Q: What does r²SCAN+rVV10 give for a shorted capacitor of tetragonal (P4mm) BaTiO3 (001) between Pt(001) electrodes (17 cation planes thick, ending in BaO, at -3% biaxial strain, fcc Pt strained to fit the film, abrupt single-domain model, at the interface that the polarization points toward) (remark: not checked against measurements)?
A: The areal number density of film Ba to electrode Pt contacts is 33.8 per nm², the minimum distance between Ba in the film and Pt in the electrode is 3.10 Å and the average length of interfacial contacts between Ba atoms of the film and Pt atoms of the electrode is 3.90 Å.